Calculated properties

Formula, Space group, Case, Theory, Result
BiNbO4, C2/c, -, HSE06, E_f -2.12 eV/atom
CaPb2S3, "P-3m1, No. 164", -, r2SCAN, atomic volume 25.6 Å^3/atom
Tl2Pd5Se6, P-3m1, element: Pd, r2SCAN, mean screening shift of the Pd 3d5/2 core level 0.38 eV
Pd5As, "C2/m, No. 12", -, r2SCAN, solar absorptivity of a planar surface 35 %; −Re(ε)/Im(ε) at a wavelength of 532 nm 0.44; reflectance at 532 nm 60 %; daylight transmittance at a film thickness of 10 nm 24 %; reflectance difference between polarizations at 532 nm 1 points
Ti2NbSb, "Ama2, No. 40", -, r2SCAN, atomic volume 18.0 Å^3/atom
Y3Cl7, P3m1, start: r²SCAN, G₀W₀@r2SCAN, lowest direct QP gap from one-shot GW starting from r2SCAN 2.62 eV; direct QP gap minus fundamental QP gap (G_0W_0 from r2SCAN) 0.16 eV
V5NiGe2, "I4/mcm, No. 140", -, PBEsol, density ρ 7.36 g/cc; total density of states (TDOS) at EF 0.65 per eV per atom
Li6AlCrO4F4, P2/c, -, r2SCAN+U, E_f -2.95 eV/atom
Rb2I6BrCl, "P1, No. 1", -, r2SCAN+rVV10, atomic volume 41.4 Å^3/atom
scheelite CaCrO4, -, -, r2SCAN, calculated Eg 2.45 eV
ThTiBr8, "Cm, No. 8", -, r2SCAN+rVV10, calculated smallest valence-to-conduction band separation at the same k-point 2.38 eV
La6Ge3I5, "C2/m, No. 12", -, r2SCAN+rVV10, density ρ 5.52 g/cc; energy relative to the most stable decomposition products -13 meV atom⁻¹; cohesive energy Ec 4.65 eV/atom; total density of states (TDOS) at EF 0.23 per eV per atom